Simulation summary

LuSc2Hf6 [Cm]
functional: r²SCAN
ΔE_f: 0.0 eV/atom